First-principles data

| Formula | Space group | System | Method | Remark | Result |
|---|---|---|---|---|---|
| AlCl3 adsorbed on Si(111), with one Cl on each top Si atom | - | coverage 0.87 per nm², intact | HSE06-D3//r²SCAN+rVV10 | not checked against measurements | adsorption energy referenced to half a gas-phase Al2Cl6 molecule 0.28 eV |
| wurtzite GaN | P63mc | interstitial Mo, net spin 0 μB at charge +4 and 1 μB at charge +3, in a metastable form at charge +3 | DFT-r2SCAN | a lower electronic state was found; such energies were too low in their lab check | vertical emission energy for recombination of a conduction band electron with the defect in charge state +4 0.97 eV; vertical photoionisation energy for hole release from charge state +4 1.40 eV |
| Al(CH3CH(CH2)CH3)F2 adsorbed on Al-terminated Al3Ta(110) | - | - | rev-vdW-DF2 | - | ΔE_ZPE upon adsorption -0.01 eV; Bader charge on the adsorbate (net) -0.92 e; work function change upon adsorption at one adsorbate per 1.4 nm² 0.00 eV; ω_max of the adsorbate (harmonic) 2999 cm^-1 |
| alpha-quartz O2Si | - | pair made of an Al substitutional on Si and a F substitutional on O (Al_Si–F_O), charge -1, spin 1/2, about C1 symmetry, nucleus: O with 2 Si at 1.60 to 1.65 Å, 1.65 Å from the atom with the most spin | r²SCAN on HSE06 geometries | this charge is never the stable one | e²qQ/h for ¹⁷O -5.51 MHz; site spin magnetisation (Voronoi-cell integration) 0.026 electrons |